Simulation summary

hybrid DFT (HSE06) gives the (101) surface of Fe2CoPd3 [P4/mmm] (10.3 Å film) a work function of 4.18 eV. TASK predicts that the (110) surface of Au8Sn [I4/mmm] (12.5 Å film) has a work function of 4.63 eV. DFT-PBEsol predicts that the (100) surface of YbFe2Ge2 [I4/mmm] (5.8 Å film) has a work function of 3.93 eV. hybrid DFT (HSE06) gives the (100) surface plane of VNi5 [No. 65] (d_slab = 3.5 Å) a work function of 4.77 eV. DFT (r2SCAN) gives a thin film exposing the (001) face of TiTa2W8 (slab thickness of about 14 Å, surface indexed in the ordered cell) a work function of 3.96 eV. HSEsol gives the (110) surface plane of Mg3La4Y [No. 123] (d_slab = 5.4 Å) a work function of 3.24 eV. hybrid DFT (HSE06) predicts that the (110) surface plane of YScRhPt [No. 99] (d_slab = 4.7 Å) has a work function of 3.30 eV. hybrid DFT (HSE06) gives the (001) surface plane of Rh2In9 [No. 14] (d_slab = 14.5 Å) a work function of 4.12 eV.